Calculated properties

According to PBEsol, Cu replacing Au in Pd2AuZn in P4/mmm (1 out of 8) has a density of states within about 0.4 eV of the Fermi level of 0.285 states/eV per atom.
According to SCAN, Ni replacing Hf in dihafnium silicide in I4/mcm (25% Ni doping) has a density of states within about 0.4 eV of the Fermi level of 0.660 states/eV per atom.
According to PET-OMAD-S (machine-learned potential), Al replacing Ge (site 2 of 3) in ZrNi6Ge6 in P-31m (1 out of 18) has a substitution energy of -0.61 eV.
At the PBEsol level, the (100) surface of FePt2Ni in I-4m2 (9.3 Å film) shows a density of states within about 0.2 eV of the Fermi level of 1.114 states/eV per atom, a spin polarisation near the Fermi level of -44.38 % and a largest spin moment on one atom of 3.201 μB.
At the PBEsol+SOC level, CoCu2Al2 in I4/mmm shows a density of states within about 0.4 eV of the Fermi level of 0.787 states/eV per atom, a largest spin moment on one atom of 1.450 μB and a largest orbital moment on one atom, in size of 0.105 μB.
According to HSE06, Sc replacing Ta (site 1 of 3) in Hf3Ta4NbC8 in P2/m (1 out of 8) (remark: doubtful: it includes the strain energy of another functional's geometry) has a substitution energy of -0.31 eV.
At the HSEsol level, the (001) surface of YNiAl3 in Pnma (21.1 Å film) (remark: doubtful: it includes the strain energy of another functional's geometry) shows a surface energy of 1.88 J/m2.
According to HSE06, a film with its surfaces parallel to the (11-20) planes of CuFeSb (about 8 Å thick, with gold in place of the outermost copper) (remark: doubtful) has a work function of 4.68 eV.
According to rev-vdW-DF2, SrZn2In in R3m (remark: doubtful: it includes the strain energy of another functional's geometry) has an energy of formation of -0.25 eV/atom.
At the HSE06 level, a neutral O vacancy (site 2 of 4) in Mg2ZnO3 in Cmmm (48-atom cell, from the pure elements) (remark: doubtful: it includes the strain energy of another functional's geometry) shows a defect formation energy of 5.87 eV.
According to r2SCAN, a neutral N interstitial in MnFe2PtNi12 in I4/mmm (calculated in a cell of 32 atoms) has a density of states within about 0.4 eV of the Fermi level of 0.751 states/eV per atom, a spin polarisation near the Fermi level of -55.15 %, a net spin moment of the cell of 36.26 μB and a largest spin moment on one atom of 3.737 μB.
According to r2SCAN+D4, Au4Cu in I4/mmm has an energy of formation of -0.03 eV/atom.
At the r2SCAN level, MoNi2Si3 in R3m shows an energy of formation of -0.23 eV/atom.
At the r2SCAN+D3(BJ) level, a neutral missing vanadium atom in VTaO4 in P2/c (calculated in a cell of 24 atoms) shows a net spin moment of the cell of 3 μB and a largest spin moment on one atom of 0.891 μB.
At the MS1 level, B4As3P in P63mc shows a hole mass (harmonic mean over directions) of 0.330 m_e and an energy of mixing from BP and BAs in the P63mc structure of 5.486 meV/atom.
According to optPBE-vdW, SrCaMnSe3 in Cmcm (remark: not the ground state) has a largest spin moment on one atom of 4.116 μB.